DFT results

aqueous Al-As scission with H$_3$PO$_4$ as the etching species (Al(OH)$_2$(H$_2$O)-AsH$_2$ cluster for AlAs) (3 further explicit waters, etchant at 1 mol/L, an alternative to the lowest path found, direct path with no adduct) was studied in PBE0-D3(BJ)/SMD//B3LYP-D4 (remark: this method missed its lab check; the metal has fewer neighbors than in many solids, so may react far more easily than its film; the metal may hold too few waters; ωB97M-V's barriers on metals are below measured ones), where its Gibbs energy barrier at 25 °C (largest rise from the reactants or any minimum reached first) equals 41.2 kJ/mol. Pd in place of one Ta atom 3.3 Å below the Si-terminated TaSi2(10-12) surface was studied in BEEF-vdW on rescaled rev-vdW-DF2 geometries (remark: the same calculation in rev-vdW-DF2 missed its lab check on pure metals), where its substitution energy (Pd taken from solid Pd, Ta returned to solid Ta) equals 1.52 eV and its segregation energy (from the like site 4.2 Å deep, negative if this site is favored) equals -0.44 eV. Within TASK on r2SCAN geometries, bulk AlSb (F-43m) in which 3.12% of the antimony sites are occupied by silicon (impurity density 5.4×10²⁰ cm⁻³) (periodic array of neutral dopants, at the undoped r2SCAN+rVV10 lattice, no spin-orbit coupling) (remark: not checked against measurements) is found to have a Fermi level below the valence band edge of 0.177 eV and a Fermi level below the conduction band edge of 2.222 eV. Within ωB97M-V/SMD//B3LYP-D4, the aqueous oxidation of the Ge-Ge bond of GeH-Ge at a corner of a ten-atom cage cut from germanium and capped with H, as on a (111) face (a cluster model of germanium) by HO2⁻ (3 further explicit waters, etchant at 1 mol/L, multistep oxidation) (remark: this method missed its lab check) is found to have a Gibbs energy of the reactant complex relative to the separated reactants (25 °C) of 16.5 kJ/mol, a Gibbs energy of the intermediate relative to the separated reactants (with the bond whole, 25 °C) of 103.2 kJ/mol, a Gibbs energy of the second transition state relative to the separated reactants (Ge-O forms, Ge-Ge breaks, O-O breaks and H transfer, 25 °C) of 117.7 kJ/mol and a Gibbs energy of the product complex relative to the separated reactants (25 °C) of -294.3 kJ/mol. A lithium–fluorine defect pair (Li$_{Zn}$–F$_{i}$) in InGaZnO$_4$ in No. 10 (Ga and Zn ordered in rows, charge -1, spin 1/2, about C1 symmetry, nucleus: O with 2 Ga at 1.82 to 2.14 Å and 1 Zn at 2.12 Å, with the most spin) was studied in r2SCAN on HSE06 geometries (remark: in a test radical the isotropic part was over 25% off the all-electron value), where its isotropic ¹⁷O hyperfine coupling a equals -81.0 MHz and its axial ¹⁷O hyperfine coupling b (A∥ = a + 2b) equals -102 MHz. Within r²SCAN, a Zn atom (bonded to 4 O; 3.38 Å from the defect) at interstitial H (charge -1; as a hydroxyl; nearest metals Zn at 2.3 Å, Zn at 2.5 Å, In at 2.6 Å, In at 2.6 Å and In at 2.8 Å) in a-In-Zn-O (cation ratio In:Zn = 1:2) (remark: not checked against measurements; a learned potential made the glass; it may ionize in a larger cell; metals trap two of the electrons, and in HSE06 such forms are almost never as stable as charge +1; includes a lasting rearrangement of the glass; without the cell's charged background, about 0.2 eV higher per unit of positive charge; with the core hole its sign may differ) is found to have an initial-state Zn 1s binding-energy shift (relative to its element's mean in the defect-free film) of 0.15 eV and an initial-state Zn 1s binding-energy shift (relative to the same atom without the defect) of 0.12 eV. A tungsten interstitial defect (W$_{i}$) in InAlP$_2$ in No. 115 was studied in DD-RSH-CAM, where its distance from the W atom to its nearest neighbour, P (charge +3) equals 2.39 Å, its distance from the W atom to its nearest neighbour, P (charge +2) equals 2.61 Å, its distance from the W atom to its nearest neighbour, Al (charge +1) equals 2.57 Å and its distance from the W atom to its nearest neighbour, Al (charge 0) equals 2.56 Å. the gas-phase reaction Ru(acac)2(CO)2 + C6H5OH → Ru(OC6H5)(acac)(CO)2 + Hacac (second reactant: a molecular model of a phenolic hydroxyl; surface modeled: an oxidised carbon mask, or a resist; Hacac: acetylacetone (enol), acac: acetylacetonate) was studied in ωB97X-D3(BJ), where its activation entropy at 298 K and 1 bar (from separated reactants, singlet path) equals -197.2 J/(mol K) and its zero-point contribution to the activation enthalpy (from separated reactants, singlet path) equals -7.4 kJ/mol. P on O's site in β-Ga2O3 in C2/m (on the O site with 3 Ga neighbours at a mean 1.91 Å, net spin 0 μB at charge +3 and 1 μB at charge +2, in a metastable form at charge +3) was studied in HSE (remark: it has rearranged away from the named sites; one charge is never the lowest (negative U); the host also self-traps holes; such barriers missed their lab check, and real ones can be far lower), where its classical capture barrier from the configuration-coordinate curves (hole capture at charge +2) equals 0.07 eV. Within ωB97X-D3(BJ), the transition state of the gas-phase silylation Ni(dmap)2 + Si2H6 → Ni(SiH3)(dmap) + SiH3OCH(CH2N(CH3)2)(CH3) (singlet path; dmap: 1-dimethylamino-2-propoxide) (remark: spin-contaminated) is found to have a Si-O distance (forming bond) of 1.89 Å and a Si-O Mayer bond order (forming bond) of 0.55. Within r²SCAN, a Zn atom (bonded to 4 O; 3.91 Å from the defect) at an O vacancy (charge 0; the missing O was bonded to 1 Ga and 3 Zn; nearest metals Zn at 1.5 Å, Zn at 1.6 Å, Zn at 1.6 Å, Ga at 2.6 Å and Zn at 3.2 Å) in a-Ga-Zn-O (cation ratio Ga:Zn = 1:5) (remark: not checked against measurements; a learned potential made the glass; with the core hole its sign may differ) is found to have an initial-state Zn 1s binding-energy shift (relative to its element's mean in the defect-free film) of -0.07 eV and an initial-state Zn 1s binding-energy shift (relative to the same atom without the defect) of 0.20 eV. An ordered monolayer of the phosphonic acid C11H25O3P (R-PO(OH)2 → RPO3H* + ½ H2, R = undecyl) on bare Rh(111) substrate (4.6 molecules per nm², 2 per cell) was studied in rev-vdW-DF2 (remark: this kind of calculation missed its lab check), where its monolayer thickness (from the uncoated surface's top atom to the molecules', not counting H) equals 14.8 Å.